Formula & Symmetry & Case & Method & Result \\
\hline
Hg2BeTe3 & Cmc21 & Li on Be's site & r2SCAN+rVV10 with HSE06 band edges & trap level E$_{t}$ − E$_{v}$ (-1/0) 0.02 eV; trap depth E$_{c}$ − E$_{t}$ (-1/0) 1.20 eV \\
Ga$_{6}$La$_{4}$O$_{15}$ & #46 & (110) facet, outermost layer a half-occupied layer of Ga, subsurface O, from the bulk band edges & r2SCAN & electron affinity χ 2.58 eV \\
In$_{4}$Rh$_{2}$Zr$_{5}$ & #55 & neutral Vac$_\text{Rh}$ defect, Rh-rich & r2SCAN & unrelaxed E$_{form}$ 2.64 eV; ΔM$_{net}$ 0.0 μB \\
yttrium fluoride (YF$_{3}$) & #176 & Ti$_\text{Y}$ defect & r2SCAN with HSE06 band edges & full width at half maximum of the emission band at 300 K for electron capture at charge +1 0.85 eV \\